We ran r2SCAN on a (10-11) slab of MnGa15As15Te (R3m) and found that its surface energy is 0.65 J/m2.

When the (11-20) surface of MgNi21In6N7 (R-3) (no spin) is calculated with r2SCAN, the surface energy is 1.62 J/m2.

When a (20-21) slab of wurtzite LiBr (P63mc) is calculated with r2SCAN+rVV10, the surface energy is 0.34 J/m2.

We ran r2SCAN on a (110) slab of La3SiN (Pm-3m) and found that its surface energy is 0.86 J/m2.

We ran r2SCAN on the (10-11) surface of Ta8Nb4N11 (R-3m) and found that its surface energy is 2.88 J/m2.

We ran r2SCAN+rVV10 on a (130) slab of Na3SbO (Cm) (remark: perhaps lowered by a distortion) and found that its surface energy is 0.43 J/m2.

When the (01-12) surface of K4Li3Tl2Ga3F18 (P-3m1) is calculated with r2SCAN, the surface energy is 0.45 J/m2.

We ran r2SCAN on a (312) slab of LiMg11Zn4Te16 (I-42m) and found that its surface energy is 0.44 J/m2.